First-principles data

formula & symmetry & method & incompressibility [GPa] \\
\hline
AgAsO$_{3}$ & R$\bar{3}$ & r²SCAN & 128 \\